First-principles data

SnNa2Cs2Si11As10P2 (space group Pm)
functional: r2SCAN
cell volume per atom: 28.0 Å³ per atom

Pb3AgK5I12 (space group Pm)
functional: HSEsol
cell volume per atom: 47.1 Å³ per atom